Within MVS, ordered Sn0.75Si0.25O2 [P-4m2] is found to have a theoretical electronic band gap of 3.32 eV.
A neutral C interstitial in LaPdIn4Ga2 [P4/mmm] (32-atom cell, from the pure elements) was studied in hybrid DFT (HSE06) (remark: doubtful: it includes the strain energy of another functional's geometry), where its formation energy E_f equals 3.20 eV.